Computed values

Task: estimate the PBE0@PBE result for AlGa$_{2}$Sb$_{3}$ (I$\bar{4}$m2, No. 119).
Answer: calculated E$_{gap}$ 1.3 eV